Calculated properties

formula	symmetry	system	functional	remark	result
zincblende AlAs	-	vacancy on the arsenic sublattice (V(As)), lowest-energy configuration for each charge state	DFT-HSE06	it may have changed its form; not checked against measurements	transition level above the valence band top at -1% strain under uniaxial stress along [110] in the most favourable orientation (+3/+1) 0.232 eV
diamond cubic Si	Fd-3m, No. 227	carbon–vacancy pair (C(Si)–V(Si)), lowest-energy configuration for each charge state	DFT-HSE06	the spin is unsure; it may have changed its form	transition level above the valence band top at -1% strain under uniaxial stress along [110] in the most favourable orientation (+1/0) 0.077 eV